{"formula": "Co3FeSe8", "sg": "R-3", "xc": "r²SCAN", "largest local moment [μ_B]": 1.14, "μ_0M_s [T]": 0.17, "abs((N_↑ − N_↓)/(N_↑ + N_↓)) at E_F [%]": 99, "ferromagnetic stabilization energy relative to the lowest competing magnetic order [meV per magnetic atom]": 78}